{"compound": "CsAs4O6Cl", "space_group": "#191", "method": "r2SCAN+rVV10", "net spin moment [Bohr magnetons per atom]": 0.00}
{"compound": "Co2FeS6", "space_group": "Pnnm", "method": "GGA-PBE", "modulus of elasticity in shear [GPa]": 78, "Young modulus [GPa]": 196}
{"compound": "FeOsF6", "space_group": "#2", "method": "r2SCAN+rVV10", "highest magnetic moment on any atom [μ_B]": 3.64, "magnetization [T]": 0.00, "Fermi-level spin polarization magnitude [%]": 0.0, "energy gain of the FM state over the most stable alternative spin configuration [meV per magnetic atom]": -59.7}
{"compound": "Lu2MgS4", "space_group": "#227", "method": "HSE", "calculated minimum direct band gap [eV]": 2.88}
{"compound": "RbHg3", "space_group": "#194", "system": "spin-paired calculation", "method": "r²SCAN", "enthalpy of formation [eV atom⁻¹]": -0.24}
{"compound": "MgB2C2", "space_group": "#58", "method": "HSE", "calculated minimum direct band gap [eV]": 2.62}
{"compound": "Lu3AlO6", "space_group": "#148", "method": "r2SCANh", "enthalpy of formation [eV atom⁻¹]": -3.73}
{"compound": "AlO(OH)", "space_group": "#31", "method": "optB86b-vdW", "theoretical density [g/cm3]": 3.48, "decomposition energy ΔEd (compound minus competing phases) [meV atom⁻¹]": 21, "experiment": "density 3.533 g/cm³ (δ)"}
{"compound": "LaEuHf3N5", "space_group": "R3m", "method": "PBEsol, at 300 K with vibrations", "vibrationally corrected PBEsol equilibrium volume at 300 K [Å³/atom]": 13.26}
{"compound": "Zn2Al2S5", "space_group": "R-3m", "method": "r2SCAN+rVV10", "calculated band-gap energy [eV]": 1.28}
{"compound": "NiCu2Zn", "space_group": "#119", "method": "r²SCAN", "calculated band-gap energy [eV]": 0.00}
{"compound": "Li4Mn2Sb3", "space_group": "#36", "method": "r²SCAN", "enthalpy of formation [eV atom⁻¹]": -0.48}
{"compound": "Sr2BiFeO6", "space_group": "#12", "method": "r²SCAN", "highest magnetic moment on any atom [μ_B]": 3.77, "magnetization [T]": 0.00, "energy gain of the FM state over the most stable alternative spin configuration [meV per magnetic atom]": -142}
{"compound": "WCoP", "space_group": "Pnma", "system": "compare: mixture", "method": "RPBE", "RPBE equilibrium volume [Å³/atom]": 12.40, "RPBE formation energy [eV atom⁻¹]": -0.388}
{"compound": "TlCu2I3", "space_group": "#63", "method": "r2SCAN+rVV10", "enthalpy of formation [eV atom⁻¹]": -0.35}
{"compound": "CaHgO2", "space_group": "#166", "method": "r²SCAN", "enthalpy of formation [eV atom⁻¹]": -1.93}
{"compound": "Y2Si2O7", "space_group": "#11", "system": "start: r²SCAN", "method": "G0W0@r2SCAN", "smallest direct energy gap from single-shot GW with r²SCAN orbitals and eigenvalues [eV]": 8.29, "smallest vertical gap minus band gap by single-shot GW on r2SCAN orbitals [eV]": 0.13}
{"compound": "MoHg2P2S2", "space_group": "#156", "method": "r²SCAN", "calculated band-gap energy [eV]": 0.15}
{"compound": "LiTa2WB6", "space_group": "P-1", "method": "GGA-PBE", "cell volume per atom [Å³/atom]": 9.6}
{"compound": "Ca(OH)Cl·5H2O", "space_group": "#5", "method": "r2SCAN+D3", "calculated band-gap energy [eV]": 4.80}
{"compound": "Cs3Zn4Sb5O18", "space_group": "#150", "method": "HSE", "calculated band-gap energy [eV]": 3.72}
{"compound": "LiAlB4", "space_group": "Immm", "method": "GGA-PBE", "K0 [GPa]": 158}
{"compound": "Ca4MnO5", "space_group": "#166", "method": "r²SCAN", "highest magnetic moment on any atom [μ_B]": 4.28, "magnetization [T]": 0.00, "energy gain of the FM state over the most stable alternative spin configuration [meV per magnetic atom]": -10}
{"compound": "FeCr2N4", "space_group": "#227", "method": "r²SCAN", "calculated band-gap energy [eV]": 0.00}
{"compound": "V4InGeC2", "space_group": "#187", "method": "r²SCAN", "K0 [GPa]": 182}
{"compound": "CsK3O(NO2)2", "space_group": "#71", "method": "r²SCAN", "enthalpy of formation [eV atom⁻¹]": -1.01}
{"compound": "CaY3Mn4Si4", "space_group": "#99", "method": "r²SCAN", "theoretical density [g/cm3]": 4.51, "cohesive energy [eV atom⁻¹]": 4.45, "electronic DOS g(EF) [per eV per atom]": 0.52}
{"compound": "cubic perovskite BaRuO3", "space_group": "Pm-3m", "method": "r²SCAN", "theoretical density [g/cm3]": 7.35, "decomposition energy ΔEd (compound minus competing phases) [meV atom⁻¹]": 31, "cohesive energy [eV atom⁻¹]": 5.39, "electronic DOS g(EF) [per eV per atom]": 0.25}
{"compound": "WCl4", "space_group": "#5", "method": "r2SCAN+U+rVV10", "theoretical density [g/cm3]": 4.59, "decomposition energy ΔEd (compound minus competing phases) [meV atom⁻¹]": 41, "experiment": "WCl4 (C2/m): density 4.62 g/cm³ (288 to 298 K)"}
{"compound": "KAg2NbSe4", "space_group": "Ama2", "method": "r2SCAN+rVV10", "smaller of the donor d-orbital contribution to the VBM and the acceptor d-orbital contribution to the CBM [%]": 18}
{"compound": "NaSnAs", "space_group": "#186", "method": "rev-vdW-DF2", "cell volume per atom [Å³/atom]": 27.5}
{"compound": "L12 ZrPt3", "space_group": "Pm-3m", "method": "r²SCAN", "net spin moment [Bohr magnetons per atom]": 0.00}